crystal & case & method & remark & result \\
\hline
(101)-oriented α-cristobalite SiO2 with 4.9 × 10¹⁴ surface F atoms/cm² & Si atom (bonded to N and 3 C) of intact adsorbed SiMe3(NMe2), coverage 0.61 × 10¹⁴ cm⁻² & HSE06 ΔSCF on r²SCAN+rVV10 geometries & not checked against measurements & core-level Si 2p3/2 binding-energy shift (relative to Si bonded to N and 3 C in gaseous SiMe3(NMe2)) 1.34 eV \\
Ru(0001) surface with a 1/4 ML p(2×2) oxygen adlayer in hcp hollow sites & Si atom (bonded to F and 3 C) of intact adsorbed SiMe3F, coverage 0.99 × 10¹⁴ cm⁻² & r²SCAN ΔSCF on r²SCAN+rVV10 geometries & not checked against measurements; the hole is probably overscreened in this small cell & core-level Si 2p3/2 binding-energy shift (relative to Si bonded to F and 3 C in gaseous SiMe3F, after adding the adsorbate-free surface's work function) -0.21 eV; final-state (screening) part of the Si 2p3/2 shift (relative to Si bonded to F and 3 C in gaseous SiMe3F, after adding the adsorbate-free surface's work function) -1.48 eV \\